First-principles data

With DFT-PBEsol, we obtain for Sr2Te3Se3 (space group Cm) a polycrystalline Poisson's ratio ν (Hill average) of 0.244, a longitudinal sound velocity vl (polycrystalline) of 3.463 km/s, a polycrystalline transverse sound velocity of 2.016 km/s and a θD^el of 220.6 K. Calculations on Sr3PbO5 (space group P-43m) with MACE-MPA-0 (machine-learned potential) yield a polycrystalline Poisson's ratio ν (Hill average) of 0.403, a longitudinal sound velocity vl (polycrystalline) of 4.210 km/s, a polycrystalline transverse sound velocity of 1.699 km/s and a θD^el of 214.0 K.